We ran PET-OMAD-S (machine-learned potential) on InGa6P7 (R3m) and found that its Hill shear modulus is 41.63 GPa, its E_Hill is 105.6 GPa, its elastic constant C11 is 138.9 GPa, its elastic constant C12 is 47.09 GPa, its elastic constant C13 is 39.17 GPa and its elastic constant C33 is 153.5 GPa. When SnGeSb2S5 (R3m) is calculated with rVV10, the Hill shear modulus is 15.03 GPa, the E_Hill is 39.73 GPa, the elastic constant C11 is 72.71 GPa, the elastic constant C12 is 35.63 GPa, the elastic constant C13 is 25.05 GPa and the elastic constant C33 is 39.64 GPa. When Ti2TaGe2Si4 (C222) is calculated with MACE-MPA-0 (machine-learned potential), the Hill shear modulus is 119.2 GPa, the E_Hill is 291.7 GPa, the Hill-averaged Poisson ratio is 0.224, the longitudinal sound speed in the polycrystalline material is 7.071 km s⁻¹, the transverse acoustic velocity v_T in polycrystalline form is 4.218 km s⁻¹ and the elastic-constant Debye temperature T_D is 567.2 K. When Hf2VC2 (R-3m) is calculated with PET-OMat-S (machine-learned potential), the Hill shear modulus is 75.33 GPa, the E_Hill is 198.2 GPa, the elastic constant C11 is 364.8 GPa, the elastic constant C12 is 92.65 GPa, the elastic constant C13 is 82.98 GPa and the elastic constant C33 is 363.2 GPa. When B1 zinc oxide is calculated with GGA-PBEsol, the Hill shear modulus is 69.30 GPa, the E_Hill is 185.1 GPa, the elastic constant C11 is 257.5 GPa, the elastic constant C12 is 152.0 GPa and the elastic constant C44 is 83.15 GPa. In the lab, ZnO (P63mc) shows a shear modulus of 45.6 GPa (polycrystal, 298 K) and a Young's modulus of 123 GPa (298 K, isotropic average from single-crystal elastic constants). When SrAgCuGe2 (I-4m2) is calculated with PET-OMAD-S (machine-learned potential), the Hill shear modulus is 38.09 GPa, the E_Hill is 96.99 GPa, the elastic constant C11 is 127.4 GPa, the elastic constant C12 is 27.55 GPa, the elastic constant C13 is 51.54 GPa and the elastic constant C33 is 128.1 GPa. We ran GGA-PBEsol on ordered Ag2TiSe0.5S0.5Te2 (Cm) and found that its Hill shear modulus is 7.85 GPa, its E_Hill is 21.89 GPa, its maximum phonon frequency at Γ (simulation cell) is 368.1 cm⁻¹, its Hill-averaged Poisson ratio is 0.394, its longitudinal sound speed in the polycrystalline material is 2.752 km s⁻¹ and its transverse acoustic velocity v_T in polycrystalline form is 1.152 km s⁻¹. When TaTi3V2Cu2 (Pmm2) is calculated with SevenNet-0 (machine-learned potential), the Hill shear modulus is 36.88 GPa, the E_Hill is 102.0 GPa, the maximum phonon frequency at Γ (simulation cell) is 289.9 cm⁻¹, the Ti2VCu–Ta2VCu mixing energy (P42/mmc endmembers as reference) is -5.272 meV/atom, the Hill-averaged Poisson ratio is 0.383 and the longitudinal sound speed in the polycrystalline material is 5.034 km s⁻¹.